First-principles data

[SevenNet-l3i5 (machine-learned potential)] ScHfRhZn (F-43m), Ag substituting for Rh, 1 in 8: substitution energy = 1.75 eV
[DFT-PBEsol] Fe2CoGa (P4/mmm), Sn substituting for Ga, 1 in 8: substitution energy = 0.93 eV
[PET-OMat-S (machine-learned potential)] tetragonal Ba2CdSe2F2 (P-4m2), neutral vacancy on the Ba sublattice (V_{Ba}), 28-atom cell, from the pure elements: defect formation energy = 6.73 eV
[DFT-PBEsol] NiSe, (110) film, about 9 Å thick: lattice constant a = 3.558 Å, lattice constant b = 9.090 Å, mean distance to the nearest neighbour = 2.219 Å, height between the outermost atoms = 8.359 Å